| Crystal | Symmetry | Functional | Result |
|---|---|---|---|
| La2Cu4SnGe3 | P-4m2, No. 115 | r²SCAN | nearest neighbours (Cu–Ge) 2.41 Å; nearest neighbours (Cu–Sn) 2.59 Å; nearest neighbours (La–Cu) 3.22 Å |
| Y3NbRu4 | P4/mmm, No. 123 | r²SCAN | nearest neighbours (Nb–Ru) 2.75 Å; nearest neighbours (Y–Ru) 2.87 Å |
| Mg2AuN | R-3m, No. 166 | r²SCAN | nearest neighbours (Mg–N) 2.11 Å; nearest neighbours (Mg–Au) 2.90 Å |
| YSc2Pd4Zn | R-3m | r²SCAN | nearest neighbours (Pd–Zn) 2.58 Å; nearest neighbours (Sc–Pd) 2.70 Å; nearest neighbours (Y–Pd) 2.96 Å |
| C24H8O6 | P21/c, No. 14 | r2SCAN+rVV10 | nearest neighbours (C–H) 1.08 Å; nearest neighbours (C–O) 1.20 Å; nearest neighbours (C–C) 1.38 Å |
| Sc6Fe2Rh | Immm | r²SCAN | nearest neighbours (Fe–Fe) 2.11 Å; nearest neighbours (Sc–Fe) 2.60 Å; nearest neighbours (Sc–Rh) 2.64 Å |
| MoPt5Zn4 | P4/mmm | r²SCAN | nearest neighbours (Pt–Zn) 2.67 Å; nearest neighbours (Mo–Pt) 2.76 Å |
| Ba3Sr3Ca | P63/m, No. 176 | r²SCAN | nearest neighbours (Ba–Ca) 4.25 Å; nearest neighbours (Sr–Sr) 4.26 Å |
| Pd2Pt3Zn4 | P-3m1, No. 164 | r²SCAN | nearest neighbours (Pt–Zn) 2.53 Å; nearest neighbours (Pd–Zn) 2.59 Å |
| Cr4Ni5Rh4 | I4/m, No. 87 | r²SCAN | nearest neighbours (Ni–Ni) 2.48 Å; nearest neighbours (Cr–Rh) 2.52 Å |
| Ti2NbGa4 | I4/mmm, No. 139 | r²SCAN | nearest neighbours (Ga–Ga) 2.52 Å; nearest neighbours (Ti–Ga) 2.68 Å; nearest neighbours (Nb–Ga) 2.75 Å |
| Y6Ge2SbSe3 | C2/m, No. 12 | r2SCAN+rVV10 | nearest neighbours (Y–Ge) 2.84 Å; nearest neighbours (Y–Se) 2.91 Å; nearest neighbours (Y–Sb) 2.98 Å |